Simulation summary

At the harmonic transition-state theory on RPBE//rev-vdW-DF2 level, the reaction Ru(cymene)(chd)* → Ru(cyclo[C(C(CH3)2)CHCHC(CH3)CHCH])(chd)* + H* on Ru(0001) precovered with 10.1 H per nm² (1.59 nm² cell, chd: 1,3-cyclohexadiene, cymene: p-cymene) (remark: the search may have missed a lower arrangement of the layer; any barrier to entering the layer is left out; may be too fast, as any rise to the separated fragments isn't counted) shows a log10 of the reactive sticking probability at 300 °C, assuming no blocking by the layer of -22.7.
At the harmonic transition-state theory on rev-vdW-DF2 level, the reaction MoCp(CO)2(NO)* → Mo(cyclo[CCHCHCHCH])(CO)2(NO)* + H* on Mo(110) precovered with 1.1 (Cp) per nm² (in-plane cell area 1.75 nm²) (remark: this method missed its lab check on clean surfaces' barriers; the barrier may be too high, as the path starts above the reactants' lowest state; may be too fast, as any rise to the separated fragments isn't counted) shows a log10 of the reactive sticking probability at 300 °C, assuming no blocking by the layer of 0.0.
At the harmonic transition-state theory on RPBE//rev-vdW-DF2 level, Rh(CH₂CHCH₂)₃* → Rh(CH₂CHCH₂)₂(CH₂CHCH)* + H* on Rh(111) precovered with 5.7 NH/nm² (in-plane cell area 1.57 nm²) (remark: the barrier may be too low, as DFT didn't follow the whole path; any barrier to entering the layer is left out; DFT didn't follow the whole path; may be too fast, as any rise to the separated fragments isn't counted) shows a log10 of the reactive sticking probability at 300 °C, assuming no blocking by the layer of -25.1.
According to harmonic transition-state theory on RPBE//rev-vdW-DF2, the reaction H2* → 2 H* on Si-terminated tetragonal MoSi2(112) precovered with 14.5 O per nm² (1.24 nm² cell) (remark: the layer has a lower arrangement that the search missed; the surface itself rearranges; may include a further rebuilding of the surface) has a log10 of the reactive sticking probability at 300 °C, assuming no blocking by the layer of -14.2.
According to harmonic transition-state theory on RPBE//rev-vdW-DF2, the elementary step POF₃* → PF₃* + O* on PF₃-precovered Ir(111) (2.9 PF₃/nm²) (in-plane cell area 1.03 nm²) (remark: any barrier to entering the layer is left out) has a log10 of the reactive sticking probability at 300 °C, assuming no blocking by the layer of -10.0.
At the harmonic transition-state theory on RPBE//rev-vdW-DF2 level, the reaction HF* → F* + H* on Al-terminated θ-CuAl2(001) precovered with 10.9 F per nm² (1.46 nm² cell) (remark: the layer has a lower arrangement that the search missed; the barrier may be too high, as the path starts above the reactants' lowest state; the surface itself rearranges; counts from the reactant's rearranged layer; the top may be too high, as its layer is in a higher form than the reactant's; the search may have missed a lower arrangement of the layer; may include a further rebuilding of the surface; any barrier to entering the layer is left out; the saddle is mainly another motion than the bond's breaking) shows a log10 of the reactive sticking probability at 300 °C, assuming no blocking by the layer of -4.8.
At the harmonic transition-state theory on RPBE//rev-vdW-DF2 level, the reaction AlH3(N(CH3)3)* → AlH3* + N(CH3)3* on Al/Ni-terminated NiAl(110) precovered with 3.7 (Cp) per nm² (in-plane cell area 1.64 nm²) (remark: only an estimate, as no saddle converged; may be too fast, as any rise to the separated fragments isn't counted) shows a log10 of the reactive sticking probability at 300 °C, assuming no blocking by the layer of -9.9.
At the harmonic transition-state theory on rev-vdW-DF2 level, C₂H₂* dissociation to CHC* + H* on the HfN(100) surface exposing both Hf and N (remark: this method missed its lab check on barriers) shows a log10 of the reaction probability per incident gas molecule at 300 °C of 0.0.